Simulation summary

* HfPtSe4 (P2/m), -1% biaxial strain in the (100) plane: PBE+D3(BJ) lattice constant a 5.946 Å, lattice constant b 3.703 Å, lattice constant c 6.040 Å, density 8.615 g/cm³, mean distance to the nearest neighbour 2.572 Å, shortest distance from Se to its first shell of neighbours 2.541 Å
* Al$_2$InSc$_2$N$_5$ (#44), Imm2 order with 37% unlike pairs: DFT-r2SCAN lattice constant a 3.064 Å, lattice constant b 4.439 Å, lattice constant c 15.41 Å, density 5.208 g/cm³, mean distance to the nearest neighbour 2.116 Å